DFT results

| Formula | Space group | Functional | Remark | Result | experimental value |
|---|---|---|---|---|---|
| CrAl2Ga2 | Fmmm | vdW-DF3-opt1 | doubtful: the cell and its end members may not have kept one structure | ΔE_mix vs. Im-3m CrGa4 and Im-3m CrAl4 -8.540 meV atom⁻¹ | - |
| MoTi3N4 | Pmmm | r²SCAN+SOC | - | E_form -1.52 eV atom⁻¹ | - |
| Al5P4Sb | R3m | r²SCAN | without LO-TO splitting | highest-frequency Γ mode without LO–TO splitting 468 cm^-1 | - |
| InSb3STe5 | Pm | MACE-MPA-0+D3(BJ) (machine-learned potential) | - | E_form -0.20 eV atom⁻¹ | - |
| Nb4AsP3 | C2 | HSE12s | without LO-TO splitting | highest-frequency Γ mode without LO–TO splitting 409 cm^-1 | - |
| LaAgAlIn | F-43m | MACE-MPA-0 (machine-learned potential) | - | G_H 17.23 GPa; Young's modulus E in the Hill approximation 47.17 GPa; C11 81.02 GPa; C12 49.64 GPa; C44 18.33 GPa; VRH Poisson's ratio 0.369 | - |
| Ca2SiO4 | Fddd | GGA-PBEsol | - | G_H 46.10 GPa; Young's modulus E in the Hill approximation 120.7 GPa; VRH Poisson's ratio 0.309; v_L (polycrystal) 7.277 km/s; polycrystalline shear wave velocity 3.826 km/s | Ca2SiO4 (phase not stated): Young's modulus 140 GPa |
| InGaSb2O8 | P-1 | GAM | doubtful: it includes the strain energy of another functional's geometry | E_form -1.41 eV atom⁻¹ | - |